DFT results

1. MgBeZn4S6 (Cm, no. 8), +1% uniaxial strain along [100]: PBEsol average volume per atom 18.9 Å³/atom
2. Ga4CO4 (Cmc21), on the lattice of Al4CO4: HSE06@PBE theoretical E_g 4.61 eV
3. MnFe15 (Pm-3m): MACE-MPA-0 (machine-learned potential) average volume per atom 11.8 Å³/atom
4. MoIr (R-3m): TPSS (remark: doubtful: it includes the strain energy of another functional's geometry) structural energy difference relative to the Pmma form 214.8 meV atom⁻¹
5. CoFePtNi (P4mm, no. 99): MACE-MPA-0 (machine-learned potential) E_form 0.00 eV atom⁻¹
6. MgBe3Se4 (P-43m, no. 215), +1.5% biaxial strain in the (001) plane: GFN1-xTB (tight binding) average volume per atom 18.9 Å³/atom
7. TiTa2Mo (F-43m, no. 216): WC (remark: doubtful: it includes the strain energy of another functional's geometry) structural energy difference relative to the Immm form 55.16 meV atom⁻¹
8. Pb7SSe4Te2 (R-3m, no. 166), -0.8% uniaxial strain along [11-20]: r2SCAN ΔE vs. the undeformed cell 0.348 meV atom⁻¹, tension-positive uniaxial stress -0.446 GPa
9. LiNbRhGa (F-43m, no. 216): r2SCAN0 average volume per atom 13.9 Å³/atom
10. BaB6 (Pm-3m, no. 221): PBEsol E_form -0.44 eV atom⁻¹; vs observed: formation enthalpy -79.6 kcal/mol (298 K)
11. Au7Co (Fm-3m, no. 225), on the lattice of Ir7Co: PBEsol near-Fermi-level density of states (DOS, window half-width ≈ 0.2 eV) 0.765 states/eV per atom, spin polarization near E_F -59.43 %, elastic tensor component C11 475.7 GPa, elastic tensor component C12 407.8 GPa, elastic tensor component C44 116.7 GPa, maximum local spin moment 1.123 Bohr magnetons
12. CuAgCrO4 (I-4, no. 82): SCAN0 theoretical E_g (direct) 2.319 eV